CF₂ adsorbate on hydroxylated α-phase Al₂O₃(11̄02) with surface densities of 4.1 nm⁻² terminal OH and 4.1 nm⁻² bridging OH, coverage 0.82 per nm², reacted: split into CF (on Al and O) and F (on Al), 1 C-F bond opened
functional: r²SCAN+rVV10
remark: not checked against measurements; other products may be lower
reaction energy for chemisorption from the gas, with reaction at the surface (negative = exothermic): -3.89 eV

monoclinic HfO₂ (P2₁/c), nitrogen–vacancy complex (N_O–V_O), 3-fold Hf-coordinated O site (mean distance 2.08 Å) and 3-fold Hf-coordinated O site (mean distance 2.08 Å), total magnetic moment 1 μB for q = +2 and 0 μB for q = +1, metastable configuration for q = +1
functional: DD-r²SCAN
remark: one charge is never the lowest (negative U)
(2+/1+) thermodynamic transition level above the valence band edge: 2.40 eV
(2+/1+) thermodynamic transition level below the conduction band edge: 4.18 eV

AlN (P63mc), P on N's site at the threading screw (c-type) dislocation, Burgers vector [0001], line along [0001], lowest core structure found, one defect per 10.0 Å of line
functional: r2SCAN meta-GGA
remark: not checked against measurements
charge transition level ε(+2/0) at the dislocation core, relative to the bulk VBM: 2.00 eV
Fermi level above the bulk VBM at which the defect in the bulk changes between charge states +1 and 0: 0.46 eV

amorphous In-Ga-Zn oxide (In:Ga:Zn = 2:1:2), In atom (bonded to 5 O at 2.10 to 2.18 Å), defect-free, quenched sample 7
functional: LAK on r²SCAN geometries
remark: such values missed their lab check, which had only other elements; a learned potential made the glass
¹¹⁵In C_Q: 159 MHz

hexagonal TaN (P6̄2m), brittle cleavage parallel to the (0001) crystallographic plane, ε-type structure, one atomic plane's atoms partitioned between the two cleaved faces, with an N termination on one and a mixed Ta-N termination on the other
functional: PBEsol on rescaled r²SCAN geometries
remark: not checked against measurements; may be of another magnetic state
relaxed W_sep (1×1 cell, total for the two surfaces): 6.96 J/m^2

c-Si, copper interstitial, q = +1
functional: r²SCAN + T-matrix
remark: not checked against measurements; rough, as an atom is too loosely held to be harmonic
f_res,min from the phonon scattering phase shifts, sharp or broad resonance: 1.9 THz

aqueous conversion of [FeCl2(OH)(H2O)2]⁻ (trigonal bipyramidal, quintet) to [FeCl2(OH)]⁻ (trigonal planar, quintet), liquid water as the balancing species
functional: LC-ωPBE-D3(BJ)/SMD//B3LYP-D4 with no outer waters
remark: not checked against measurements
standard-state Gibbs free energy change (25 °C): -1.8 kJ/mol

wurtzite GaN (P63mc), interstitial Mo, charge +1, spin 1/2, about C3v symmetry, nucleus: Ga with 4 N at 1.93 to 1.96 Å, 3.85 Å from the atom with the most spin, mean of 3 alike
functional: DD-PBE0 on HSE06 geometries
e²qQ/h for ⁶⁹Ga: 6.69 MHz
integrated spin magnetization in the atom's Voronoi volume: 0.002 electrons

SiH₃Cl* dissociation into SiH₂Cl* and H* on Si-terminated NiSi₂(111) with 9.5 preadsorbed Cl atoms per nm², simulation cell of 1.15 nm² in the surface plane
functional: harmonic transition-state theory on optB88-vdW//rev-vdW-DF2
remark: the same calculation in rev-vdW-DF2 missed its lab check on clean surfaces' barriers; the surface itself rearranges; the layer rearranges into a higher form than its reference, and a lower one may exist
log₁₀ of the forward rate constant kf (s⁻¹) at 200 °C: -8.4
log₁₀ of the forward rate constant kf (s⁻¹) at 300 °C: -5.0
log₁₀ of the forward rate constant kf (s⁻¹) at 400 °C: -2.6
log10 of the reverse rate coefficient in s⁻¹ per surface site at 300 °C, for unit coverages of the reacting species: 3.6
base-10 logarithm of the reaction probability per incident gas molecule at 300 °C, if not blocked by the layer: -16.9

Pt(111)/amorphous HfO₂/Pt(111) stack, H on O's site (1.9 Å into the amorphous HfO2 from the electrode's outer plane; nearest its centre are H at 0.0 Å, O at 1.0 Å and Pt at 2.1 Å) in a stack
functional: PBEsol on r²SCAN geometries
remark: atoms' shifts narrowly missed their lab check; one small model of the interface; the stack has a lower, rebuilt form; includes a wider rearrangement of the stack; atoms move off their sites
initial-state contribution to the defect-induced Pt 4f binding-energy shift of an atom 3.6 Å from the defect's center: -0.42 eV
initial-state contribution to the defect-induced O 1s binding-energy shift of an atom 3.6 Å from the defect's center: 0.02 eV
initial-state contribution to the defect-induced Pt 4f binding-energy shift of an atom 3.7 Å from the defect's center: -0.01 eV
initial-state contribution to the defect-induced Pt 4f binding-energy shift of an atom 3.9 Å from the defect's center: 0.05 eV

clean (100) surface of germanium with p(2×2) ordering of buckled dimers, N atom (in C2H6N; bonded to 2 C, and to Ge of the surface) of the adsorbed product of the step ZrCp(NMe2)3 → Zr(C5H5)(NMe2)2* + NMe2*, coverage 0.78 × 10¹⁴ cm⁻²
functional: r²SCAN+rVV10
remark: the product may have lower forms
nitrogen–carbon bond length: 1.45 angstrom
adsorbate–surface N–Ge bond length: 1.88 angstrom
height h above the top non-H atom of the adsorbate-free slab: 1.3 angstrom

SiO₂/Si(001) interface, Si atom (bonded to 2 H at 1.48 to 1.63 Å and 2 Si at 2.29 to 2.31 Å; bonded to the added H; 0.8 Å into the Si from the interface) at a regular Si-Si bond with added H (charge +1; 0.1 Å into the Si from the interface) in a stack
functional: HSE06 hybrid DFT
remark: one small model of the interface; the passivant doesn't stay bonded at the defect; the named bond stays whole, and another breaks
ground-state IAO charge of Si: 0.35 e

orthorhombic RhSi (Pnma), phosphorus interstitial, alternative low-energy site, P kicks out a host Si atom and occupies its site, coordinated by 6 Rh and 2 Si, 0.07 Å from the nearest ideal Si position, with host Si displaced off-lattice
functional: r2SCAN meta-GGA
remark: rough, from a coarse k-mesh
V_rel: 14.6 Å^3

cubic ordered AlSb₀.₇₅As₀.₂₅ (P4̄3m), vanadium at the aluminum position, chemically ordered alloy
functional: HSE06 hybrid DFT
remark: this method missed its lab check on levels
emission FWHM at room temperature for hole capture in charge state -1: 0.22 eV

reaction of In(CH₃O)₂F with CH₃OH to form In(CH₃O)₃ and HF in the gas phase
functional: CCSD(T)//ωB97X-D3(BJ)
ΔH_rxn at 298 K: 28.8 kJ/mol

HF attack on a Ge(OH)₃-OGe(OH)₃ cluster representing GeO₂ with Ge–O bond rupture in aqueous medium, with 6 extra explicit water molecules and 1 M etchant, via an associative route
functional: ωB97M-V/SMD//B3LYP-D4
remark: this method missed its lab check
electronic energy of the reactant complex relative to the isolated reactants: -74.2 kJ/mol
relative electronic energy of TS1 (Ge–F bond forming, separated reactants = 0): -62.1 kJ/mol
ΔE_elec of the first intermediate (adduct) vs. separated reactants: -92.3 kJ/mol
electronic energy of the second transition state (hydrogen transfer) with respect to the isolated reactants: -73.7 kJ/mol
electronic energy change on forming the second intermediate (an adduct) from the isolated reactants: -85.7 kJ/mol
third-step (Ge–O bond scission) transition-state electronic energy relative to the reactants at infinite separation: -66.6 kJ/mol

Ni(acac)2 adsorbed on Al/Ni-terminated NiAl(110) precovered with 3.0 C2H5 per nm², 1.64 nm² cell, acac: acetylacetonate
functional: optB88-vdW//rev-vdW-DF2
remark: the same calculation in rev-vdW-DF2 missed its lab check on clean surfaces
adsorption energy E_ads (negative = bound): -2.34 eV
change in adsorption energy relative to the clean surface (positive = weaker binding): -0.31 eV

Au(111) with 0.9 F per nm² on its terrace, etch step *AuF + *F → AuF2(g) (the Au is an adatom, and takes F from the terrace), 1.16 nm² cell
functional: transition-state theory on rev-vdW-DF2//r²SCAN+rVV10
remark: not checked against measurements; the products lie above the transition state
decimal logarithm of the rate constant for surmounting the barrier (s⁻¹) at T = 25 °C: 8.3
decimal logarithm of the rate constant for surmounting the barrier (s⁻¹) at T = 250 °C: 10.2
decimal logarithm of the rate constant for surmounting the barrier (s⁻¹) at T = 600 °C: 11.1

dried amorphous SiO₂ surface with strained, exposed Si and a free OH density of 1.4 nm⁻², surface O atom (bonded to 2 Si, and to Al of the adsorbate; 3.0 Å below the adsorbate-free surface's top heavy atom) beside the adsorbed product of the step O-H* + AlMe3 → O-AlMe2* + CH4, coverage 0.69 × 10¹⁴ cm⁻²
functional: r²SCAN ΔSCF on r²SCAN+rVV10 geometries
remark: its lab check passed, but had no case like this; one small patch, and a learned potential made the glass; the surface is metastable, as it has a lower form; the product may have lower forms
O 1s binding energy (referenced to the vacuum level of the adsorbate-free surface, calibrated to one measured line): 538.88 eV
O 1s core-level shift with respect to the substrate line: 0.71 eV
ΔBE_initial(O 1s) vs. substrate peak: 1.13 eV
final-state relaxation term in BE(O 1s) − BE(substrate O 1s): -0.42 eV

NiCp2 adsorbed on Al-terminated Ni2Al3(10-11)
functional: optB88-vdW//rev-vdW-DF2
remark: the same calculation in rev-vdW-DF2 missed its lab check
adsorption energy E_ads (negative = bound): -1.95 eV
formation energy with Ni(s), CH₄(g) and H₂(g) as reference states: 10.91 eV

polar orthorhombic (Pca21) ZrO2 with Gd on 12.5% of the cation sites and F on 6.25% of the anion sites, stress-free, one quasi-random Zr28Gd4O60F4 cell, uniform polarization reversal with the polar and spacer layers swapping roles
functional: DFT (PBEsol)
remark: not checked against measurements
ferroelectric switching barrier: 78.3 meV per formula unit
end-point energy difference of the switching path (final minus initial) at fixed dopant arrangement: 66.8 meV per formula unit
ferroelectric polarization Ps along c, half of the total reversal 2P_s: 48.7 μC/cm²

monoclinic ordered Sc₀.₁₂₅Al₀.₈₇₅N (Cm), rhenium at the aluminum position, ordered alloy, Wyckoff position 2a, neighbors: 4 N, mean distance 1.91 Å, optimal growth conditions for incorporation on this site, element-referenced chemical potentials Re: 0 eV, Al: -2.23 eV
functional: r²SCAN with HSE06 band edges
remark: the host itself is unstable; the chemical potentials are unsure; not checked against measurements
defect formation energy ΔHD,q (q = +2, EF = EV): -1.45 eV
defect formation energy ΔHD,q (q = +1, EF = EV): 0.97 eV
defect formation energy ΔHD,q (q = 0, EF = EV): 4.34 eV
defect formation energy ΔHD,q (q = -1, EF = EV): 8.31 eV
defect formation energy ΔHD,q (q = -2, EF = EV): 13.02 eV
defect formation enthalpy with the Fermi energy at midgap: 3.65 eV

the reaction Ir(CH2CHCH2)3* → Ir(CH2CHCH2)2(CH2CCH2)* + H* on Ir(211) precovered with 7.7 NH per nm², 1.82 nm² cell
functional: rev-vdW-DF2
C-H bond length in the transition state (breaking bond): 1.65 angstrom
rigid-slab imaginary frequency at the first-order saddle point, given as a positive number: 596 cm^-1
net charge on the adsorbate at the saddle point (Bader partitioning): -0.50 e
ΔE_ZPE‡ for the forward reaction: -0.21 eV

cubic Y₂O₃ (Ia3̄), calcium–fluorine complex (Ca_Y–F_O), lowest formation energy configuration for each q
functional: DD-r²SCAN
remark: not checked against measurements
defect relaxation volume for q = 0: 2.3 Å^3
lower bound over defect orientations of the formation energy change per unit tensile biaxial strain in the (001) plane, defect charge 0: -31 meV/%
(dE_f/dε_∥)_max over orientations, (001) biaxial strain, tension positive, q = 0: -16 meV/%
strain sensitivity of the defect formation energy under [110] uniaxial tensile stress, signed minimum over orientations (q = 0): -14 meV/%
rate of change of the formation energy with uniaxial-stress tensile strain along [110], q = 0, highest value over orientations: -3 meV/%